{"compound": "gas-phase reaction Mo(OH)3F3 + H2O → Mo(OH)4F2 + HF", "method": "ωB97X-D3(BJ)", "r(Mo–O) for the bond formed in the first product [Å]": 1.85, "Mayer bond order of the first product's new molybdenum–oxygen bond": 1.17, "Hirshfeld charge of Mo in the first product [e]": 1.05, "newly formed H–F bond distance in product 2 [Å]": 0.93, "H-F Mayer BO (bond formed, product 2)": 0.97}
{"compound": "product complex of the gas-phase ligand exchange MoO2(acac)2 + SiH2Cl2 → MoO2(acac)Cl + SiH2ClOC(CH3)(CHC(CH3)(O))", "system": "singlet; acac: acetylacetonate", "method": "ωB97X-D3(BJ)", "r(Mo–O) of the scissile bond [Å]": 4.28, "MBO of the Mo–O bond that breaks in the reaction": 0.00, "r(Si–Cl) of the scissile bond [Å]": 6.23, "MBO of the Si–Cl bond that breaks in the reaction": 0.00, "d(Mo–Cl) for the bond formed by the reaction [Å]": 2.31, "Mayer bond order for the molybdenum–chlorine bond established in the course of the reaction": 0.97}
{"compound": "the gas-phase protolysis Mo(OH)3Cl + H2O → Mo(OH)4 + HCl", "method": "ωB97X-D3(BJ)", "r(Mo–O) for the bond formed in the first product [Å]": 1.89, "Mayer bond order of the first product's new molybdenum–oxygen bond": 0.96, "Hirshfeld charge of Mo in the first product [e]": 0.87, "newly formed H–Cl bond distance in product 2 [Å]": 1.28, "H-Cl Mayer BO (bond formed, product 2)": 0.99}